First-principles data

Task: estimate the PBE result for the neutral Te_S defect (site 1 of 2) in a sheet of In₄TeSeS₂ (32-atom supercell) (remark: doubtful).
Answer: conduction band minimum below the vacuum level 4.43 eV